Simulation summary

| formula | case | method | remark | electron affinity (EA) [eV] |
|---|---|---|---|---|
| WTe2 | sheet, +3% uniaxial strain along a shortest lattice vector | PBE | - | 3.79 |
| Sb2SeS2 | nanosheet | PBEsol | - | 3.84 |
| SnS | nanosheet | LDA | - | 3.75 |
| MoSSe | nanosheet | HSE06@PBE | doubtful | 4.05 |
| ZrSnS4 | nanosheet, both in-plane lattice constants changed by -0.5% | LDA | - | 6.57 |
| WS2 | nanosheet, both in-plane lattice constants changed by +0.8% | HSE06@PBE | - | 3.75 |
| As4Se3S3 | nanosheet, uniaxial Δa/a_0 = +4%, with a the shortest lattice vector | PBE0@PBE | doubtful | 2.97 |
| ScFeCl6 | nanosheet, both in-plane lattice constants changed by +2% | rSCAN | - | 6.41 |
| GeSc2SeTe3 | sheet, +1% biaxial strain in its plane | MS2 | doubtful | 4.74 |
| GaS | sheet | HSE06@PBE | - | 3.25 |
| Sb2SeTe2 | nanosheet, both in-plane lattice constants changed by +1.5% | PBEsol | doubtful | 4.38 |
| HfZrS4 | nanosheet, uniaxial Δa/a_0 = +1.6%, with a the shortest lattice vector | HSE06@PBE | - | 4.82 |
| CaSn3O4 | nanosheet | PBEsol | doubtful | 1.81 |
| PtSTe | nanosheet | r2SCAN | doubtful | 3.16 |
| Ga2Te2Se | nanosheet | revPBE | - | 3.91 |
| Al6TeSe3S2 | nanosheet, in the Ga6TeSe3S2 lattice | HSE06@PBE | doubtful | 3.65 |
| ZnSnS2 | nanosheet | LDA | doubtful | 4.48 |
| MgI2 | nanosheet | r2SCAN | - | 2.50 |
| SnS2 | nanosheet, both in-plane lattice constants changed by +3% | TPSS | - | 5.31 |
| Zr2SSe2Te | nanosheet, both in-plane lattice constants changed by +1% | r2SCAN | doubtful | 5.13 |
| InGaS2 | sheet, -1.5% biaxial strain in its plane | PW91 | doubtful | 4.18 |
| Ga4Te2SeS | sheet, -1% uniaxial strain along a shortest lattice vector | PBEsol | doubtful | 4.00 |
| CoBr2 | nanosheet, in the CoCl2 lattice | r2SCAN | - | 5.15 |
| HfSnS2Se2 | nanosheet | r2SCAN | - | 6.20 |
| MoSeTe | nanosheet | HSE03 | doubtful: the step to a band edge, which was taken from another method's bands, may not hold here | 4.02 |
| MoSe2 | nanosheet, both in-plane lattice constants changed by +1% | PBE0@PBE | - | 3.14 |
| BiSbTe3 | nanosheet | HSE06@PBE | doubtful | 4.11 |
| Si3C5 | sheet, +0.8% biaxial strain in its plane | HSE06@PBE | doubtful | 3.75 |
| AlNbAs2Cl2 | nanosheet, in the AlNbAs2Br2 lattice | PBEsol | doubtful | 4.96 |
| Ge2Se3S | sheet, on the lattice of Sn2Se3S | LDA | - | 6.22 |
| WMoTe4 | nanosheet | PBE+rVV10L | - | 3.64 |
| ZrTiSn2S8 | nanosheet, both in-plane lattice constants changed by +0.75% | PBEsol | - | 5.81 |